| crystal | system | functional | remark | initial-state energy EIS referenced to an isolated neutral DB, H2(g) and a hole at the germanium valence band edge [eV] | energy of the final state with respect to the bare neutral dangling bond, a free H2 molecule and a hole at the germanium valence band maximum [eV] |
|---|---|---|---|---|---|
| Ge_2O≡Ge dangling bond near the Ge(001)/GeO2 interface | 0.9 Å into the Ge from interface 1, total charge +1, reaction: Ge-H + H in a bond of the channel → bare Ge + H2 | HSE06 hybrid DFT | one path at one site in one model; not checked against measurements | 0.22 | 0.27 |
| Ge_2O≡Ge dangling bond near the Ge(001)/Al2O3 interface | 0.3 Å into the Ge from interface 2, the lower (001) face of Ge against Al2O3, total charge +1, reaction: among the atoms of Ge-H + H in a bond of the channel, a step that breaks Ge-H, Ge-H, Ge-H and O-Al and forms Ge-H, Ge-Ge and O-H | r2SCAN meta-GGA | one path at one site in one model; not checked against measurements | 0.85 | -1.21 |